Simulation summary

compound & symmetry & case & method & remark & result \\
\hline
gaseous InF3 & - & name: indium trifluoride & r2SCAN-D4//ωB97X-D3(BJ) & not checked against measurements & IP_vert 13.02 eV; adiabatic IP 12.57 eV; vertical electron affinity EA_v 1.48 eV; adiabatic electron affinity (EA_a) 2.56 eV; anion vertical detachment energy 3.54 eV \\
a-InGaZnO (In:Ga:Zn = 1:1:4) & - & O atom (neighbours Zn at 1.83 Å (which has 3 O), Zn at 1.92 Å (4 O), In at 2.12 Å (6 O), Zn at 2.50 Å (5 O); 3.26 Å from the defect) at an O vacancy holding one H (charge +1; as H on metal; the missing O was bonded to 1 In and 2 Zn; nearest metals Zn at 1.8 Å, In at 2.0 Å, Zn at 3.0 Å, Zn at 3.1 Å and Ga at 3.1 Å) & r²SCAN & not checked against measurements; a learned potential made the glass; without the cell's charged background, about 0.2 eV higher per unit of positive charge; with the core hole its sign may differ & initial-state chemical shift of the O 1s binding energy from its mean in the defect-free film 0.12 eV; initial-state O 1s core-level shift (CLS) from the same atom's binding energy in the pristine structure 0.47 eV \\
clean anatase TiO$_{2}$(101) surface & - & etch step *Ti + *OH + HBr(g) → *Ti-Br + H2O(g) (HBr turning OH into H2O; once the site has reacted with 1 HBr), computational cell spanning 1.16 nm² in the surface plane & r2SCAN+rVV10 & charges from the smooth valence density & Bader effective charge of the reacting O atom at the reaction's saddle point -1.28 e; Bader effective charge of the reacting Br atom at the reaction's saddle point -0.36 e; Bader effective charge of the reacting H atom at the reaction's saddle point 0.36 e \\
Ge & - & C–Si complex (C$_{\mathrm{Ge}}$–Si$_{\mathrm{Ge}}$), at the measured lattice, charge 0, atom: C with 1 Si at 1.98 Å and 3 Ge at 2.12 Å, part of the defect & r²SCAN & - & ground-state Bader charge of C -1.48 e \\
perovskite-phase CaTiO$_{3}$ with Ga occupying 1 of the Ti sites and F occupying 1 of the O sites in 8 formula units & - & most stable configuration found, fully relaxed, P1 symmetry, pseudocubic a ≤ b ≤ c & r2SCAN+rVV10 & not checked against measurements; functionals disagree on how polar it is; includes local shifts around the defects & avg. Ti polar shift ∥ a 0.011 angstrom; average polar displacement of Ti along b 0.004 angstrom; mean polar displacement Δ_Ti along c 0.049 angstrom \\
hydroxylated α-Al2O3(0001), with 15.3 bridging OH per nm² & - & band of the O-H stretch of OH bonded to two Al (the lower in wavenumber of 2 such; 3 modes per cell) at the reacting site before the step O-H* + MoF6 → O-MoF5* + HF, 1.4 nm² cell & GGA-PBEsol & - & mean bond length ⟨r⟩ of the stretching bonds 0.973 angstrom \\
amorphous InGaZnO4 of low density (4.75 g/cm³) & - & O atom (bonded to 1 In, 1 Ga and 1 Zn; 2.98 Å from the defect) at interstitial H (charge -1; as H on metal; nearest metals Ga at 1.6 Å, Zn at 2.1 Å, Ga at 3.2 Å, Zn at 3.4 Å and In at 3.7 Å) & r²SCAN & not checked against measurements; a learned potential made the glass; usually not the lowest form at this charge; without the cell's charged background, about 0.2 eV higher per unit of positive charge; with the core hole its sign may differ & initial-state chemical shift of the O 1s binding energy from its mean in the defect-free film -1.15 eV; initial-state O 1s core-level shift (CLS) from the same atom's binding energy in the pristine structure -0.19 eV \\
SiCl$_{2}$ adsorbate on a Ni/Si-terminated NiSi(010) slab (bulk axes b < a < c) & - & - & rev-vdW-DF2 & - & vibrational zero-point energy change accompanying adsorption 0.05 eV; q$_{Bader}$(ads) -0.27 e; ΔΦ upon adsorption (1 adsorbate per 1.16 nm²) 0.11 eV; wavenumber of the stiffest harmonic adsorbate mode 530 cm-1 \\
the transition state in the aqueous cleavage of the Ge-H bond of GeH(GeH3)2-H (a cluster model of germanium) by water (helped by NH3) & - & 3 further explicit waters, etchant at 1 mol/L, direct path with no adduct; at this point: Ge-O forms, Ge-H breaks and H transfer & ωB97M-V/SMD//B3LYP-D4 & - & Ge-H Wiberg bond order (bond to the leaving group) 0.28; net atomic charge of the germanium centre from intrinsic atomic orbitals 0.43 e; IAO charge on the leaving H -0.29 e; forming-bond Ge–O Wiberg index 0.49 \\
Al monomer on Au(111) & - & - & RPBE & the same calculation in r2SCAN+rVV10 missed its lab check on metal adatoms & energy change on adsorbing an isolated atom on the surface (negative if bound) -2.884 eV \\
Os & P63/mmc & free-standing 0.64 nm diameter [0001] nanowire, 10 atoms per repeat & RPBE on rescaled r2SCAN geometries & this method missed its lab check on elements' work functions & work function Φ 4.56 eV \\
mono-H-terminated Si(100)-(2×1) (one H bonded to each dimer atom) & - & etch step (*Si)SiH3 + H(g) → *Si• + SiH4(g) (H• breaking the last Si-Si back bond; once the site has reacted with 2 H2), simulation cell with a 1.18 nm² cross-section parallel to the surface & rev-vdW-DF2//r2SCAN+rVV10 & not checked against measurements & reaction energy from the separated reactants to the separated products -1.49 eV; E(adsorbed products) − E(separated reactants) -1.75 eV; E$_{des}$ of the gaseous product 0.26 eV \\